According to transition-state theory on r²SCAN+rVV10, the reaction HfCp2Me2 → Hf(C5H5)2Me* + Me* (HfCp2Me2 = bis(cyclopentadienyl)dimethylhafnium) at a full inhibitor layer of aniline (bound by aniline → C6H6N* + ½ H2; 2.7 per nm²) on bare W(110) slab (lateral cell area 1.48 nm², under 10 Pa of gas) (remark: not checked against measurements; from a constrained structure, not a true saddle; its electronic state is in doubt; with estimated vibrations) has a log10 of the pre-exponential factor for the reaction from the adsorbed state in s⁻¹ at 250 °C of 10.0 and a log10[k(250 °C)/s⁻¹] for the adsorbed precursor state reacting of -20.5. According to transition-state theory on r²SCAN+rVV10, the reaction Ru(EtCp)2 → Ru(EtCp)* + EtCp* (Ru(EtCp)2 = bis(ethylcyclopentadienyl)ruthenium) at a full inhibitor layer of 1,2,4-triazole (bound by triazole → C2H2N3* + ½ H2; 5.4 per nm²), less one molecule per cell, on bare Cu(111) (1.48 nm² cell, gas at 10 Pa) (remark: not checked against measurements; a lower path may exist; from a constrained structure, not a true saddle; the inhibitors move aside, over an unknown barrier; with estimated vibrations) has a log10 of the pre-exponential factor for the reaction from the adsorbed state in s⁻¹ at 250 °C of 13.9 and a log10[k(250 °C)/s⁻¹] for the adsorbed precursor state reacting of -6.4. According to transition-state theory on r²SCAN+rVV10, the reaction [C5H14NSi]* + HfCl4 → Cl* + [C5H14NSi]HfCl3* at a full inhibitor layer of (dimethylamino)trimethylsilane (bound by SiMe3(NMe2) → SiC5H14N* + ½ H2; 2.0 per nm²) on bare Rh(111) (0.99 nm² cell, gas at 10 Pa) (remark: not checked against measurements; r2SCAN+rVV10's magnetism here may be an artefact; with estimated vibrations) has a log10 of the pre-exponential factor for the reaction from the adsorbed state in s⁻¹ at 250 °C of 12.1 and a log10[k(250 °C)/s⁻¹] for the adsorbed precursor state reacting of 2.2. According to transition-state theory on r²SCAN+rVV10, the reaction O-H* + MoO2(acac)2 → O-MoO(OH)(acac)2* (MoO2(acac)2 = bis(acetylacetonato)dioxomolybdenum) on hydroxylated monoclinic ZrO2(-111), with 4.5 bridging OH per nm² (1.33 nm² cell, gas at 10 Pa) (remark: this method missed its lab check on sticking probabilities; crowded by its periodic images; includes a rearrangement of the surface; with estimated vibrations) has a log10 of the pre-exponential factor for the reaction from the adsorbed state in s⁻¹ at 250 °C of 12.7 and a log10[k(250 °C)/s⁻¹] for the adsorbed precursor state reacting of -1.0. At the transition-state theory on r²SCAN+rVV10 level, the reaction N-H* + HfCp(NMe2)3 → N-Hf(NMe2)3* + CpH (HfCp(NMe2)3 = (cyclopentadienyl)tris(dimethylamido)hafnium) on NH2-terminated α-cristobalite SiO2(101) (4.9 NH2/nm²) (lateral cell area 1.63 nm², under 10 Pa of gas) (remark: this method missed its lab check on sticking probabilities; a higher saddle may lie on the way; a lower path may exist; the slab has a lower form; the surface is metastable, as it has a lower form; with estimated vibrations) shows a log10 of the pre-exponential factor for the reaction from the adsorbed state in s⁻¹ at 250 °C of 10.8 and a log10[k(250 °C)/s⁻¹] for the adsorbed precursor state reacting of -4.6. According to transition-state theory on r²SCAN+rVV10, the reaction Hf(NMe2)4 → Hf(NMe2)3* + NMe2* (Hf(NMe2)4 = tetrakis(dimethylamido)hafnium) at a full inhibitor layer of diethyl disulfide (bound by Et2S2 → 2 C2H5S*; 2.5 per nm²) on bare Ru(0001) slab (lateral cell area 1.57 nm², under 10 Pa of gas) (remark: not checked against measurements; the inhibitors move aside, over an unknown barrier; with estimated vibrations) has a log10 of the pre-exponential factor for the reaction from the adsorbed state in s⁻¹ at 250 °C of 8.6 and a log10[k(250 °C)/s⁻¹] for the adsorbed precursor state reacting of -14.9. According to transition-state theory on r²SCAN+rVV10, the reaction O-H* + HfCp(NMe2)3 → O-Hf(NMe2)3* + CpH (HfCp(NMe2)3 = (cyclopentadienyl)tris(dimethylamido)hafnium) on OH-functionalized 4H-SiC(0001) with one group on each top-layer Si atom (lateral cell area 0.98 nm², under 10 Pa of gas) (remark: this method missed its lab check on sticking probabilities; on the hexagonally stacked one of this polytype's two terraces; the saddle may be that of another motion; with estimated vibrations) has a log10 of the pre-exponential factor for the reaction from the adsorbed state in s⁻¹ at 250 °C of 11.5 and a log10[k(250 °C)/s⁻¹] for the adsorbed precursor state reacting of -7.2. According to transition-state theory on r²SCAN+rVV10, the reaction Hf(NMe2)4 → HfC8H24N4(H)* (in which the surface's O-H bond parts, with what it took from the surface in brackets; Hf(NMe2)4 = tetrakis(dimethylamido)hafnium) at a full inhibitor layer of FC6H4NH2 (bound by FC6H4NH2 + OH* → C6H5NF* + H2O; 3.3 per nm²), less one molecule per cell, on amorphous HfO2 with 6.7 OH per nm² (1.19 nm² cell, gas at 10 Pa) (remark: not checked against measurements; from a constrained structure, not a true saddle; one patch of a glass that a learned potential made; with estimated vibrations) has a log10 of the pre-exponential factor for the reaction from the adsorbed state in s⁻¹ at 250 °C of 9.9 and a log10[k(250 °C)/s⁻¹] for the adsorbed precursor state reacting of 10.7. According to transition-state theory on r²SCAN+rVV10, the reaction hexyne → C6H9* + H* (by C-H scission; hexyne = 3-hexyne) on model ruthenium native oxide, disordered RuO2 on Ru(0001), OH density 3.8 per nm² (lateral cell area 1.57 nm², under 10 Pa of gas) (remark: this method missed its lab check on sticking probabilities; one patch of a glass that a learned potential made; with estimated vibrations) has a log10 of the pre-exponential factor for the reaction from the adsorbed state in s⁻¹ at 250 °C of 13.8 and a log10[k(250 °C)/s⁻¹] for the adsorbed precursor state reacting of 2.3. At the transition-state theory on r²SCAN+rVV10 level, the reaction MoO2Cl2 → MoO2Cl* + Cl* at a full inhibitor layer of pyridine (bound by pyridine → C5H4N* + ½ H2; 5.2 per nm²) on bare cubic TaN(100), distorted (1.54 nm² cell, gas at 10 Pa) (remark: not checked against measurements; the adsorbed precursor is ionized, so this holds only at about one per cell; the ideal slab's distortion is peculiar to this cell; the reference layer relaxed to a lower form; with estimated vibrations) shows a log10 of the pre-exponential factor for the reaction from the adsorbed state in s⁻¹ at 400 °C of 9.9 and a log10[k(400 °C)/s⁻¹] for the adsorbed precursor state reacting of -10.2. According to transition-state theory on r²SCAN+rVV10, the reaction RuCpEt(CO)2 → Ru(C5H5)Et(CO)* + CO* (RuCpEt(CO)2 = dicarbonyl(cyclopentadienyl)(ethyl)ruthenium) at a full inhibitor layer of acetic acid (bound by AcOH → C2H3O2* + ½ H2; 5.6 per nm²), less one molecule per cell, on clean TiN(100) (lateral cell area 1.78 nm², under 10 Pa of gas) (remark: not checked against measurements; with estimated vibrations) has a log10 of the pre-exponential factor for the reaction from the adsorbed state in s⁻¹ at 250 °C of 12.0 and a log10[k(250 °C)/s⁻¹] for the adsorbed precursor state reacting of -5.4. According to transition-state theory on r²SCAN+rVV10, the reaction Ru(EtCp)* + H2 → RuH* + EtCpH on Cu2O(100) with 5.6 bridging OH per nm² (a model of copper's native oxide), carrying the product of O-H* + Ru(EtCp)(NC4H4) → O-Ru(EtCp)* + pyrrole (lateral cell area 1.43 nm², under 10 Pa of gas) (remark: not checked against measurements; a spin crossing wasn't calculated; the precursor's own reaction is doubtful; with estimated vibrations) has a log10 of the pre-exponential factor for the reaction from the adsorbed state in s⁻¹ at 250 °C of 11.0 and a log10[k(250 °C)/s⁻¹] for the adsorbed precursor state reacting of 2.1.